Relaxed structures from a DFT study of Mg on Al's site next to interstitial H in LaAlO3 (R-3c)

They can include metastable forms, forms that only their symmetry keeps from distorting, and reference structures, such as a clean host or a free molecule. Many lattices were held, and may come from another functional. Learned potentials proposed many of the starting structures, and made any amorphous part.

A supercell with the defect (15 Al, 1 H, 16 La, 1 Mg and 48 O atoms), relaxed in r2SCAN:
81
Lattice="0 -6.1994 8.7408 -5.3688 3.0997 8.7408 -5.3688 -3.0997 -8.7408" pbc="T T T"
La -5.353 -3.082 -5.464
Al -5.374 -6.167 -4.338
O -5.257 -4.486 -3.47
O -6.756 -2.258 -3.197
O -4.061 -2.138 -3.184
Al -5.375 -3.11 -2.185
O -6.677 -4.093 -1.192
O -3.98 -3.952 -1.176
La -5.227 -6.209 -1.059
La -8.055 -1.532 -1.113
La -2.684 -1.545 -1.094
O -5.468 -1.709 -0.91
Al -8.047 -4.577 0.039
Al -10.725 -0.011 0.008
Al -5.381 -0.017 0.002
O -5.361 -7.634 0.941
O -2.647 -2.995 0.948
O -8.011 -2.947 0.911
La -5.362 -3.104 1.101
O -6.743 -5.31 1.209
O -4.048 -5.286 1.153
O -9.42 -0.677 1.202
O -4.061 -0.716 1.189
O -1.36 -0.652 1.177
O -6.743 -0.598 1.18
Al -5.374 -6.197 2.188
Al -2.685 -1.559 2.178
Al -8.054 -1.548 2.187
O -6.684 -7.11 3.213
O -4.003 -7.09 3.152
O -9.368 -2.502 3.19
O -3.998 -2.452 3.211
O -6.682 -2.413 3.168
O -1.327 -2.39 3.213
La -8.055 -4.65 3.292
La -2.696 -4.643 3.278
La -5.378 0.009 3.266
O -5.38 -4.764 3.434
O -2.724 -0.07 3.387
O -8.091 -0.131 3.456
Al -8.056 -7.722 4.366
Al -5.382 -3.09 4.367
Al -8.049 1.535 4.351
O -2.614 -6.131 5.17
O -8.022 -6.092 5.317
O -5.373 -1.41 5.288
La -2.725 -1.473 5.373
La -5.355 -6.196 5.469
O -6.771 -3.72 5.514
La -8.046 -1.539 5.468
O -4.061 0.925 5.51
O -9.424 -3.794 5.567
O -4.127 -3.732 5.555
O -1.35 -3.548 5.649
O -6.743 0.861 5.574
Mg -2.719 -4.766 6.512
Al -8.045 -4.656 6.548
Al -5.366 0 6.561
H -2.157 -3.048 7.095
O -3.978 -0.869 7.53
O -4.057 -5.678 7.595
O -9.346 -5.556 7.597
O -1.265 -5.578 7.589
O -6.688 -5.501 7.553
La -5.387 -3.106 7.619
O -6.666 -0.925 7.594
O -8.061 -3.201 7.803
O -5.349 1.415 7.821
O -2.728 -3.168 7.885
Al -8.029 -1.538 8.753
O -5.301 -4.525 9.656
La -8.038 -4.653 9.842
La -5.377 0.007 9.849
La -2.673 -4.713 9.872
O -6.739 -2.243 9.939
O -4.058 -2.136 9.912
Al -5.365 -3.096 10.924
O -6.663 -4.083 11.902
O -3.986 -3.925 11.919
O -5.457 -1.662 12.226
La -5.393 -3.104 14.228

A supercell with the defect (31 Al, 1 H, 32 La, 1 Mg and 96 O atoms), relaxed in PBEsol:
161
Lattice="0 0 -13.1112 0 -12.3987 4.3704 -10.7376 6.1994 4.3704" pbc="T T T"
Al -5.379 3.097 -10.917
O -1.254 -2.169 -9.851
La -0.056 -0.015 -9.871
La -2.69 -4.657 -9.823
O -0.239 -4.703 -9.776
O -2.866 -0.016 -9.811
Al -2.691 -7.744 -8.731
Al -0.012 -3.118 -8.727
Al -2.686 1.551 -8.741
O -7.768 3.041 -7.772
O -2.46 -6.177 -7.675
O -5.15 -1.551 -7.659
O -6.79 0.575 -7.671
O -9.59 5.257 -7.673
O -1.442 -8.677 -7.646
O -4.124 -8.312 -7.591
La -5.378 -6.196 -7.636
La 0 -6.201 -7.645
O -4.128 -4.047 -7.643
O -6.812 -3.689 -7.648
O -1.452 -3.67 -7.622
La -2.681 -1.542 -7.646
O -1.429 0.625 -7.649
O -9.485 0.97 -7.618
O -4.109 0.951 -7.63
La -5.358 3.089 -7.629
Al -0.006 -9.291 -6.555
Al -2.687 -4.654 -6.555
Al -5.365 -0.007 -6.56
Mg -8.082 4.521 -6.593
O -1.25 -10.259 -5.481
O -3.939 -9.921 -5.466
La -2.689 -7.752 -5.459
O -0.212 -7.755 -5.457
O -3.937 -5.646 -5.495
O -6.618 -5.254 -5.48
O -1.245 -5.257 -5.467
O -8.251 -3.101 -5.456
La -5.357 -3.089 -5.473
O -6.62 -0.951 -5.485
O -1.252 -0.968 -5.495
O -9.306 -0.619 -5.474
O -3.932 -0.622 -5.464
La -8.051 1.541 -5.469
O -5.563 1.532 -5.45
La -2.676 1.539 -5.461
O -5.629 -7.781 -5.361
O -2.905 -3.124 -5.433
O -9.343 3.591 -5.431
Al 0.001 -6.202 -4.371
Al -8.054 -1.52 -4.385
Al -2.682 -1.548 -4.371
Al -5.379 -6.164 -4.339
O -5.1 -4.564 -3.359
La -8.101 -4.52 -3.396
O -2.487 -9.282 -3.306
La -0.003 -9.301 -3.283
O -1.439 -6.794 -3.274
O -10.556 -4.624 -3.3
La -2.668 -4.641 -3.289
O -1.432 -2.49 -3.293
O -6.798 -2.449 -3.282
O -9.483 -2.152 -3.279
O -7.866 0.023 -3.307
La -5.372 0.001 -3.279
O -2.458 0.023 -3.312
O -4.123 2.148 -3.27
O -6.805 2.501 -3.251
La -8.04 4.62 -3.278
O -10.533 4.671 -3.311
O -4.13 -7.118 -3.238
O -4.107 -2.102 -3.232
O -9.516 2.155 -3.224
O -6.805 -6.581 -3.147
Al -2.665 -7.758 -2.186
Al -5.364 -3.106 -2.188
Al -0.002 -3.099 -2.193
Al -8.056 1.544 -2.179
Al -2.688 1.544 -2.189
Al -10.73 6.196 -2.199
H -7.56 -6.116 -1.773
O -0.196 -10.874 -1.075
O -3.886 -8.711 -1.081
O -1.218 -8.374 -1.121
La -5.259 -6.226 -1.054
O -2.837 -6.22 -1.06
La -0.008 -6.197 -1.096
O -6.612 -4.098 -1.14
O -1.249 -4.047 -1.109
O -9.295 -3.683 -1.093
O -3.93 -3.738 -1.095
La -2.689 -1.559 -1.102
La -8.05 -1.534 -1.09
O -0.223 -1.548 -1.114
O -9.292 0.581 -1.093
O -3.929 0.563 -1.12
O -6.613 0.916 -1.109
La -10.733 3.098 -1.096
O -8.239 3.082 -1.066
La -5.377 3.096 -1.089
O -6.536 -8.354 -1.04
O -8.262 -6.148 -1.042
O -5.58 -1.588 -1.049
Al -5.35 -9.303 0.012
Al -8.037 -4.585 0.026
Al -2.667 -4.643 0.006
Al -5.37 -0.002 -0.001
Al -0.024 0.002 -0.013
O -5.147 1.587 1.032
O -1.44 -9.877 1.105
O -5.128 -7.747 1.114
La -2.666 -7.747 1.107
O -6.797 -5.59 1.092
O -1.426 -5.57 1.101
O -4.103 -5.252 1.114
O -9.475 -5.238 1.088
O -7.819 -3.067 1.07
La -5.347 -3.101 1.094
O -2.493 -3.08 1.067
La -0.007 -3.101 1.096
O -9.498 -0.951 1.095
O -4.143 -0.932 1.113
O -6.814 -0.565 1.115
O -1.482 -0.575 1.088
O -10.539 1.557 1.074
La -8.053 1.561 1.095
O -6.802 3.738 1.109
O -9.484 4.057 1.105
La -10.734 6.198 1.085
Al -5.365 -6.203 2.196
Al -0.001 -6.197 2.186
Al -2.696 -1.552 2.18
Al -8.052 -1.547 2.186
O -1.259 -7.184 3.242
O -6.616 2.072 3.19
O -1.25 -11.449 3.265
O -2.908 -9.318 3.31
La -0.021 -9.294 3.258
O -6.621 -7.159 3.262
O -9.299 -6.826 3.263
O -3.937 -6.806 3.302
La -8.049 -4.665 3.275
O -5.572 -4.661 3.293
O -9.284 -2.534 3.255
O -3.932 -2.513 3.263
O -6.607 -2.155 3.273
O -8.286 -0.032 3.302
La -5.36 -0.01 3.274
O -9.309 2.48 3.262
La -8.084 4.644 3.294
Al -8.042 1.523 4.345
Al -8.051 -7.748 4.372
Al -10.729 -3.101 4.359
Al -5.368 -3.101 4.368
O -7.863 -6.178 5.432
O -10.534 -1.53 5.429
La -2.693 -10.837 5.454
O -9.497 -4.028 5.467
La -8.053 -1.55 5.451
Al -8.055 -4.647 6.533
O -9.305 -5.589 7.63

A supercell with the defect (31 Al, 1 H, 32 La, 1 Mg and 96 O atoms), relaxed in RPBE:
161
Lattice="0 0 -13.1112 0 -12.3987 4.3704 -10.7376 6.1994 4.3704" pbc="T T T"
La -0.002 -3.095 -12.016
Al 0 -6.197 -10.926
Al -5.378 3.098 -10.917
O -1.262 -2.186 -9.854
La -0.06 -0.016 -9.87
La -2.688 -4.657 -9.825
O -0.229 -4.709 -9.766
O -2.86 -0.024 -9.8
Al -2.69 -7.744 -8.731
Al -0.011 -3.117 -8.729
Al -2.687 1.552 -8.741
O -7.784 3.051 -7.783
O -2.472 -6.169 -7.685
O -5.16 -1.541 -7.673
O -6.785 0.595 -7.664
O -9.578 5.287 -7.664
O -1.436 -8.658 -7.641
O -4.117 -8.316 -7.588
La -5.376 -6.195 -7.637
La 0 -6.199 -7.645
O -4.12 -4.028 -7.639
O -6.803 -3.69 -7.639
O -1.442 -3.672 -7.615
La -2.681 -1.542 -7.646
O -1.423 0.642 -7.646
O -9.479 0.969 -7.612
O -4.104 0.952 -7.623
La -5.362 3.094 -7.628
Al -0.006 -9.292 -6.555
Al -2.687 -4.653 -6.555
Al -5.365 -0.005 -6.56
Mg -8.081 4.527 -6.594
O -1.258 -10.257 -5.489
O -3.945 -9.937 -5.47
La -2.689 -7.752 -5.458
O -3.943 -5.64 -5.501
O -6.625 -5.271 -5.485
O -1.252 -5.276 -5.473
La -5.358 -3.09 -5.474
O -6.625 -0.951 -5.491
O -1.258 -0.966 -5.502
O -9.311 -0.634 -5.478
O -3.938 -0.639 -5.469
La -8.052 1.544 -5.469
La -2.676 1.539 -5.462
O -5.614 -7.787 -5.357
O -0.2 -7.765 -5.442
O -8.242 -3.107 -5.448
O -2.893 -3.13 -5.423
O -5.554 1.524 -5.438
O -9.352 3.596 -5.443
Al 0.001 -6.202 -4.371
Al -8.053 -1.522 -4.384
Al -2.682 -1.548 -4.371
Al -5.378 -6.166 -4.341
O -5.113 -4.562 -3.365
La -8.097 -4.533 -3.392
O -2.495 -9.274 -3.317
La -0.003 -9.299 -3.283
O -1.431 -6.795 -3.266
O -10.567 -4.613 -3.315
La -2.669 -4.64 -3.288
O -1.426 -2.471 -3.287
O -6.794 -2.439 -3.277
O -9.477 -2.15 -3.27
O -7.872 0.03 -3.317
La -5.37 0.002 -3.28
O -2.469 0.03 -3.323
O -4.116 2.166 -3.266
La -8.04 4.616 -3.271
O -10.54 4.681 -3.325
O -4.12 -7.102 -3.238
O -6.795 -6.599 -3.155
O -4.102 -2.107 -3.227
O -9.505 2.173 -3.224
O -6.796 2.498 -3.242
Al -2.664 -7.758 -2.187
Al -5.366 -3.108 -2.188
Al -0.001 -3.099 -2.192
Al -8.055 1.543 -2.179
Al -2.688 1.544 -2.189
H -7.569 -6.11 -1.73
O -0.188 -10.882 -1.062
O -3.894 -8.708 -1.091
O -1.226 -8.39 -1.123
La -5.256 -6.225 -1.057
O -2.828 -6.227 -1.05
La -0.006 -6.197 -1.096
O -6.624 -4.102 -1.15
O -1.256 -4.047 -1.117
O -3.938 -3.755 -1.099
O -9.302 -3.707 -1.099
La -2.688 -1.559 -1.101
O -0.211 -1.56 -1.095
La -8.051 -1.538 -1.094
O -9.3 0.582 -1.102
O -3.936 0.566 -1.127
O -6.62 0.899 -1.111
La -10.735 3.098 -1.095
O -8.231 3.074 -1.054
La -5.375 3.095 -1.088
O -6.546 -8.372 -1.044
O -8.261 -6.163 -1.016
O -5.572 -1.597 -1.04
Al -5.35 -9.303 0.012
Al -8.039 -4.582 0.031
Al -2.666 -4.642 0.006
Al -5.371 -0.003 -0.001
Al -0.023 0.003 -0.012
O -5.157 1.593 1.025
O -1.432 -9.879 1.113
O -5.139 -7.739 1.102
La -2.666 -7.748 1.107
O -6.791 -5.571 1.096
O -1.42 -5.554 1.105
O -4.097 -5.253 1.12
O -9.468 -5.235 1.101
O -7.829 -3.056 1.057
La -5.348 -3.1 1.094
O -2.5 -3.072 1.055
O -9.491 -0.931 1.1
O -4.136 -0.917 1.114
O -6.806 -0.568 1.123
O -1.474 -0.577 1.097
O -10.548 1.568 1.059
La -8.053 1.56 1.093
O -6.795 3.754 1.113
O -9.477 4.057 1.114
Al -10.73 -6.202 2.172
Al -5.366 -6.203 2.196
Al -2.697 -1.552 2.179
Al -8.051 -1.546 2.186
O -1.265 -7.18 3.237
O -9.292 -2.531 3.246
O -6.621 2.078 3.188
O -1.256 -11.469 3.26
O -2.896 -9.326 3.32
La -0.019 -9.295 3.26
O -6.629 -7.159 3.253
O -9.306 -6.844 3.26
O -3.943 -6.824 3.297
La -8.049 -4.665 3.276
O -5.563 -4.67 3.305
O -3.939 -2.513 3.255
O -6.614 -2.173 3.268
O -8.274 -0.039 3.314
La -5.362 -0.01 3.275
O -9.315 2.461 3.257
La -8.079 4.645 3.296
Al -8.043 1.524 4.345
Al -8.051 -7.749 4.373
Al -10.729 -3.101 4.36
Al -5.368 -3.101 4.368
O -7.87 -6.17 5.421
O -10.542 -1.522 5.418
La -2.694 -10.835 5.455
La -10.734 -6.199 5.456
O -9.49 -4.012 5.47
La -8.052 -1.548 5.453
Al -8.055 -4.647 6.532
O -9.311 -5.588 7.62
